Computed values

According to PBEsol on r2SCAN+rVV10 geometries, a (111)-oriented SrZrO₃/BaZrO₃ perovskite superlattice (repeated bilayers of 3 and 1 cation planes, free of stress, P21 symmetry, pseudocubic axes a, b, c from shortest to longest) (remark: not checked against measurements) has an avg. Sr Born effective charge (BEC, aa component) of 2.48 e, an avg. Sr Born effective charge (BEC, bb component) of 2.54 e, an average Born effective charge of Sr along the c axis of 2.54 e, an avg. Ba Born effective charge (BEC, aa component) of 2.62 e, an avg. Ba Born effective charge (BEC, bb component) of 2.70 e and an average Born effective charge of Ba along the c axis of 2.70 e.